DFT results

Task: estimate the r2SCAN result for KNbSiO5 (Imm2, orthorhombic).
Answer: density 3.51 g/cm³, E_compound − E_competing phases 45 meV per atom and atomisation energy per atom 6.12 eV per atom

Q: What does phonons alone in PBEsol, at 300 K, with spin-orbit coupling give for CsThAu4 (P6/mmm, hexagonal)?
A: The phonon contribution to the electrical resistivity at 300 K, including spin-orbit effects is 22.51 μΩ-cm and the electron MFP at 300 K, SOC included is 7.7 nm.

Task: estimate the r2SCAN+D4 result for Cu2Ga3Se4Br3 (Pm, monoclinic).
Answer: density 4.46 g/cm³ and E_compound − E_competing phases 34 meV per atom

Q: What does PBEsol give for Th2CuSi3 (P-6m2, hexagonal)?
A: The density is 8.62 g/cm³ and the electronic density of states at the Fermi level N(EF) is 0.39 per eV per atom.

Task: estimate the r2SCAN result for Rb2W4O13 (P1, triclinic).
Answer: maximum electromechanical coupling coefficient k_t² 0.9 %, largest d33 over all crystal orientations 5.4 pC/N, e33,max 0.63 C/m2, maximum effective transverse piezoelectric coefficient e31,f 0.64 C/m2, highest longitudinal piezoelectric g constant 18.9 mV m/N and maximum energy harvesting figure of merit e31,f²/ε 1.2 GPa

Task: estimate the r2SCAN result for Th2ReTc3 (P63/mmc).
Answer: V/N 19.4 Å³/atom

Task: estimate the PBEsol result for Ga2TiF6 (R3m, rhombohedral).
Answer: V/N 19.9 Å³/atom

Q: What does PBEsol give for Pd5InAl (P4/mmm, tetragonal)?
A: The resistivity of a square wire of width 8 nm at 300 K is 22.2 μΩ-cm.

Task: estimate the r2SCAN result for B1 ZrN.
Answer: formation energy -1.94 eV per atom
As measured, it has a formation enthalpy of -366 kJ/mol (cubic).

Q: What does r2SCAN give for ScBeSiAs (P4/nmm, tetragonal)?
A: The net magnetic moment μ is 0.00 μB per atom.

Task: estimate the PBEsol with the coupling to phonons result for RhH2 (P6_3mc, hexagonal).
Answer: electronic heat capacity coefficient γel 2.51 mJ/(mol K²)

Task: estimate the r2SCAN result for HoTiTaO6 (Pna2_1, orthorhombic).
Answer: density 7.81 g/cm³ and E_compound − E_competing phases -8 meV per atom